DFT results

At the r2SCAN+rVV10 level, Ni2In-type dirubidium sulfide shows a computed least direct gap of 2.72 eV. According to HSE, As2 O6 Rb2 Sr1 (No. 12) has a computed least direct gap of 5.14 eV and a computed band gap with spin-orbit coupling of 5.14 eV. According to HSE, Ag2In2TeSe3 (C2) has a computed least direct gap of 0.93 eV, a computed band gap with spin-orbit coupling of 0.82 eV and a computed least direct gap with spin-orbit coupling of 0.82 eV. At the HSE level, Ca2 Mn1 N2 (No. 12) shows a computed least direct gap of 0.65 eV. According to r2SCAN+rVV10, Li1 Na1 S4 W1 (No. 63) has a computed least direct gap of 2.05 eV and a computed band gap with spin-orbit coupling of 1.79 eV. At the HSE level, Bi1 Ca1 O6 Y2 (No. 146) shows a computed least direct gap of 1.34 eV and a computed band gap with spin-orbit coupling of 1.29 eV. At the HSE level, Al1 Si1 Te3 (No. 162) shows a computed least direct gap of 1.87 eV, a computed band gap with spin-orbit coupling of 1.46 eV and a computed least direct gap with spin-orbit coupling of 1.64 eV. According to HSE, Ga1 O6 V2 (No. 102) has a computed least direct gap of 2.44 eV. At the HSE level, y-YDS shows a computed least direct gap of 7.19 eV and a computed band gap with spin-orbit coupling of 7.07 eV. At the HSE level, Li2(O2)Br2 (C2/m) shows a computed least direct gap of 3.40 eV. At the r2SCAN+rVV10 level, Cl4 Cs1 H2 Rb1 (No. 97) shows a computed least direct gap of 6.07 eV. According to r²SCAN, CsSn2(AsO4)3 (R-3c) has a computed least direct gap of 3.08 eV and a computed band gap with spin-orbit coupling of 3.09 eV.